* Mo((CH3)3CN)2N adsorbed on Mo/N-terminated β-Mo2N(001): rev-vdW-DF2 (remark: the program warned about an electronic state) shortest bond from adsorbate Mo to surface N 2.00 Å, shortest bond from adsorbate Mo to surface Mo 2.60 Å, shortest bond from adsorbate N to surface Mo 1.99 Å, longest C-C bond length within the adsorbate 1.54 Å, longest Mo-N bond length within the adsorbate 1.97 Å, C-N bond length within the adsorbate 1.46 Å